DFT results

r2SCAN run on TaPtIn (F-43m) finished: electron effective mass = 0.23 m_e